amorphous InGaZnO4, O atom (bonded to 2 In, 1 Ga and 1 Zn; 3.18 Å from the defect) at an O vacancy (charge +2; the missing O was bonded to 1 In, 1 Ga and 1 Zn; nearest metals In at 2.1 Å, Ga at 2.3 Å, Zn at 2.4 Å, In at 3.0 Å and In at 3.4 Å) | DFT (r2SCAN) (remark: such values missed their lab check; a learned potential made the glass) | quadrupole coupling C_Q of ¹⁷O: -2.75 MHz | field-gradient asymmetry η: 0.88